Computed values

compound, space group, case, method, result
Co6O7, C2/m, -, r2SCAN+U+rVV10, average volume per atom 10 Å³ per atom
Hf7Mo9Si8, Pm, -, r2SCAN, G 111 GPa; Young's modulus 281 GPa
NaAg3Ge2O6, P6322, -, r2SCAN, net magnetization 0.0 μB per atom
CaLa4Si3O13, P-3, -, r2SCAN+rVV10, bulk modulus B0 129 GPa
BaPr2Lu2O7, P21, -, "r2SCAN, without spin-orbit coupling, at 300 K", electron density-of-states effective mass 6.21 m_0; valence-band DOS effective mass 3.07 m_0
(011)-oriented CoCuAl2 surface, Cmme, spin polarisation off, r2SCAN, γ_surf 2.0 J m⁻²
SrAu2SnSe4, I222, -, r2SCAN, effective mass of electrons 0.57 m_0
Cu2ZnSiSe4, P-421m, -, r2SCAN, G 31 GPa; Young's modulus 80 GPa
CdGeTeO6, P312, "(0001) surface, on: cation", r2SCAN, adsorption energy for H2O bound to a cationic metal or metalloid centre -1.18 eV; adsorption energy for NH3 bound to a cationic metal or metalloid centre -1.44 eV; ΔΔE_ads(H2O − NH3) at a metal/metalloid ion site 0.26 eV
AlHfSbO6, P42nm, -, r2SCAN, net magnetization 0.0 μB per atom
LiCrF6, P-1, -, r2SCAN+U+rVV10, calculated density 2.74 g/cm3; energy above the convex hull of competing phases 27 meV per atom
Fe6Ga2B, P-62m, -, r2SCAN, bulk modulus B0 161 GPa